H at the Σ3 (112)[1-10] symmetric tilt grain boundary (coherent twin) in bcc Mo, 1.37 solute atoms per nm²
functional: r2SCAN meta-GGA
remark: this method missed its lab check
segregation energy at the most stable site, relative to the most stable site in bulk Mo (negative = bound): -0.56 eV